Computed values

compound; system; functional; remark; log10 uptake rate on W(110) minus log10 uptake rate on HfO₂ at 150 °C; log10 uptake rate on W(110) minus log10 uptake rate on HfO₂ at 250 °C; log10 uptake rate on W(110) minus log10 uptake rate on HfO₂ at 350 °C
bare W(110) as against amorphous HfO₂ with 6.7 × 10¹⁴ OH/cm²; "initial uptake of tetrakis(dimethylamido)hafnium after the inhibitor bis(dimethylamino)dimethylsilane (100 Pa; a layer with a one-molecule gap in each cell wherever it stays), p_precursor = 10 Pa"; transition-state theory on optB88-vdW//r2SCAN+rVV10 (no better than guessing on published processes); "r2SCAN+rVV10 missed its lab check on sticking probabilities; first steps on ideal surfaces, not a film's selectivity; one patch of a glass that a learned potential made; this approach missed its lab check on selectivity; uptake on HfO2 may be too high; uptake on W(110) may be too high"; 0.0; 0.0; 0.0